1. tetragonal HfNb2Ga2(1 0 0) surface (P4/mbm, no. 127), 10.5 Å thick: r²SCAN average nearest-neighbor distance ⟨dNN⟩ 2.631 Å, distance between the top and bottom atomic planes of the slab 9.094 Å, shortest interatomic distance d_min 2.532 Å
2. tetragonal MgPt2In (P4/mmm, no. 123), Hg_In center, substitution level 1/8: HSE mean density of states in a window of roughly ±0.4 eV centred on EF 0.211 states/eV per atom
3. tetragonal RhCu3(1 0 0) surface (I4/mmm, no. 139), 5.5 Å thick: r²SCAN average nearest-neighbor distance ⟨dNN⟩ 2.529 Å, distance between the top and bottom atomic planes of the slab 3.736 Å, shortest interatomic distance d_min 2.509 Å
4. trigonal La3Rh2CuIn3 (P31m, no. 157), neutral Cu_In center, 27-atom supercell, referenced to the pure elements: PET-OMat-S (machine-learned potential) ΔEf 0.93 eV
5. orthorhombic CaNi2Al2 (Fmmm, no. 69): HSE mean density of states in a window of roughly ±0.4 eV centred on EF 0.380 states/eV per atom
6. trigonal Pd2In3 (P-3m1, no. 164), Y_In center (11-fold site), substitution level 1/18: OFR2 (remark: doubtful: it includes the strain energy of another functional's geometry) ΔE_sub -0.57 eV
7. rhombohedral InGa5Sb6 (R3, no. 146), neutral Ga_i center, 24-atom supercell, referenced to the pure elements: r2SCAN+SOC (remark: doubtful: it includes the strain energy of another functional's geometry) ΔEf 1.79 eV
8. tetragonal Ir2Ni3Cu3Al8 (P4mm, no. 99), neutral V_Ir center (8-fold site), 32-atom supercell, referenced to the pure elements: HSE (remark: doubtful: it includes the strain energy of another functional's geometry) ΔEf 2.13 eV
9. CaMgZn2Se4 (Amm2): MGGAC (remark: doubtful) directional harmonic mean hole mass ⟨1/mh*⟩⁻¹ 1.791 m0
10. trigonal ordered Sn0.4375Ge0.4375Si0.125 (P3m1, no. 156), neutral V_Ge center (site 1 of 7), 48-atom supercell, referenced to the pure elements: r2SCAN+D3(BJ)-ATM (remark: doubtful) ΔEf 2.05 eV
11. RbHgTlCl6 (P312), (11-20) surface, 13.6 Å film: HISS calculated bandgap energy 4.14 eV
12. TaWSSe3 (P-3m1), neutral W-on-Ta antisite, 36-atom cell, from the pure elements: r²SCAN (remark: doubtful: it includes the strain energy of another functional's geometry) ΔEf 0.81 eV